Si, substitutional Ag (AgSi), charge 0, spin 1/2, about Cs symmetry, nucleus: Si with 4 Si at 2.35 to 2.37 Å, 2.35 Å from the atom with the most spin, mean of 2 alike by r2SCAN on HSE06 geometries (remark: not the lowest state that a search found; not HSE06's ground state; may be spin-contaminated; sensitive to the k-mesh) -> atomic spin population (Voronoi partitioning) -0.016 electrons
monoclinic HfO₂, substitutional As on the Hf site (AsHf), charge 0, spin 1/2, about C1 symmetry, nucleus: Hf with 7 O at 2.03 to 2.24 Å, 3.69 Å from the atom with the most spin by HSE06 (remark: this charge is never the stable one) -> atomic spin population (Voronoi partitioning) 0.007 electrons, integrated p spin density inside the atomic PAW sphere 0.001 electrons, N_d↑ − N_d↓ in the atom's PAW sphere 0.007 electrons
4H-SiC [P63mc], vacancy of C next to a vacancy of Si, 4H polytype, charge -1, spin 1/2, on the quasi-cubic site of C and the quasi-cubic site of Si, about Cs symmetry, nucleus: Si with 4 C at 1.78 to 1.91 Å, 3.69 Å from the atom with the most spin, mean of 2 alike by r2SCAN on HSE06 geometries -> atomic spin population (Voronoi partitioning) -0.001 electrons
quartz (SiO₂) [P3₂21, trigonal], Ga–H defect pair (Ga_Si–Hᵢ), charge +1, spin 1/2, about C1 symmetry, nucleus: Si with 4 O at 1.58 to 1.70 Å, 1.7 Å from the atom with the most spin by r2SCAN on HSE06 geometries (remark: HSE06, which gave the structure, may spread the hole too far) -> atomic spin population (Voronoi partitioning) -0.015 electrons
β-Si₃N₄, P–vacancy defect pair (PSi–VN), charge -3, spin 1/2, on the N site with 3 Si at a mean 1.74 Å, about Cs symmetry, nucleus: Si with 3 N at 1.75 to 1.77 Å and 1 P at 2.16 Å, 2.16 Å from the atom with the most spin, mean of 2 alike by r2SCAN on HSE06 geometries (remark: its atoms moved far from the named sites) -> atomic spin population (Voronoi partitioning) 0.044 electrons